First-principles data

Formula; Symmetry; Functional; V_zz at the Al nucleus [×10²¹ V/m²]; EFG asymmetry (Al); Modulus of the aluminum nuclear quadrupole coupling e²Qq/h [MHz]; Highest Al NQR frequency [MHz]
AlFe5Zr4; P4/mmm; DFT-r2SCAN; -0.34; 0.00; 1.22; 0.366